formula	functional	remark	result
glassy 25In₂O₃–42.5SnO₂–32.5SiO₂ (mol%)	r2SCAN+rVV10	a learned potential made the glass; this method failed its lab check; its conductivities tend to be low	thermal conductivity at 100 K from Allen-Feldman theory 0.390 W/m-K; thermal conductivity at 150 K from Allen-Feldman theory 0.507 W/m-K; thermal conductivity at 200 K from Allen-Feldman theory 0.585 W/m-K; thermal conductivity at 250 K from Allen-Feldman theory 0.638 W/m-K; thermal conductivity at 400 K from Allen-Feldman theory 0.724 W/m-K; thermal conductivity at 500 K from Allen-Feldman theory 0.751 W/m-K
glassy 55Ta₂O₅–45Al₂O₃ (mol%)	r2SCAN+rVV10	a learned potential made the glass; this method failed its lab check; its conductivities tend to be low	thermal conductivity at 100 K from Allen-Feldman theory 0.354 W/m-K; thermal conductivity at 150 K from Allen-Feldman theory 0.500 W/m-K; thermal conductivity at 200 K from Allen-Feldman theory 0.609 W/m-K; thermal conductivity at 250 K from Allen-Feldman theory 0.690 W/m-K; thermal conductivity at 400 K from Allen-Feldman theory 0.832 W/m-K; thermal conductivity at 500 K from Allen-Feldman theory 0.881 W/m-K
amorphous Si10Te90 oxide	r2SCAN+rVV10	a learned potential made the glass; this method failed its lab check; its conductivities tend to be low	thermal conductivity at 100 K from Allen-Feldman theory 0.312 W/m-K; thermal conductivity at 150 K from Allen-Feldman theory 0.397 W/m-K; thermal conductivity at 200 K from Allen-Feldman theory 0.455 W/m-K; thermal conductivity at 250 K from Allen-Feldman theory 0.497 W/m-K; thermal conductivity at 400 K from Allen-Feldman theory 0.567 W/m-K; thermal conductivity at 500 K from Allen-Feldman theory 0.589 W/m-K
glassy 89HfO₂–11ZrO₂ (mol%)	r2SCAN+rVV10	a learned potential made the glass; this method failed its lab check; its conductivities tend to be low	thermal conductivity at 600 K from Allen-Feldman theory 1.03 W/m-K
glassy 25Ta₂O₅–39.5SiO₂–28.9ZrO₂–6.6Y₂O₃ (mol%)	r2SCAN+rVV10	a learned potential made the glass; this method failed its lab check; its conductivities tend to be low	thermal conductivity at 100 K from Allen-Feldman theory 0.360 W/m-K; thermal conductivity at 150 K from Allen-Feldman theory 0.486 W/m-K; thermal conductivity at 200 K from Allen-Feldman theory 0.575 W/m-K; thermal conductivity at 250 K from Allen-Feldman theory 0.640 W/m-K; thermal conductivity at 400 K from Allen-Feldman theory 0.754 W/m-K; thermal conductivity at 500 K from Allen-Feldman theory 0.794 W/m-K